DFT results

compound, space group, system, functional, remark, result, experimental value
CuIn, P6/mmm, -, HSEsol, -, mean atomic volume 18.0 Å^3/atom, -
AsCa2SbZn, Cmc21, -, r2SCAN, -, m_h* (harmonic average over directions) 0.394 m0, -
AlCoNiTi, F-43m, -, PBEsol, -, C12 166.6 GPa; C44 112.9 GPa; largest atomic spin magnetic moment 0.122 Bohr magnetons; Hill-averaged Poisson ratio 0.334; polycrystalline longitudinal sound velocity 6.575 km s⁻¹; polycrystalline shear wave velocity 3.280 km s⁻¹, -
SrNiZn2, R3m, on the lattice of SrNiCu2, PBEsol, -, lowest optical-branch frequency at the BZ center (negative for an imaginary mode) 84.42 cm^-1, -
AgInS4Zn2, I-42m, -, WC, -, theoretical energy band gap 1.07 eV, Ag0.5In0.5ZnS2 (alloy): optical gap 1.95 eV (solid solution of ZnS and AgInS2)
CdIn6W3Zn2, Fmmm, -, vdW-DF3-opt2, -, mean atomic volume 18.4 Å^3/atom, -
Ba2Mg2Sb4Sr, C2/m, with the lattice vectors of Ba2SrMg2As4, r2SCAN, -, mean nearest-neighbour distance 2.917 angstrom; Sb-site bond distance averaged over the first neighbor shell 2.772 angstrom, -
ordered GeS0.5Te0.5, Cm, "+1% biaxial strain in (001), no Poisson relaxation", PET-MAD-S 1.6 (machine-learned potential), doubtful: it relaxed to a cell whose proportions differ from the given one's by over 8%, energy relative to the unstrained structure 1.134 meV per atom; mean in-plane normal stress in the tension-positive convention 0.688 GPa, -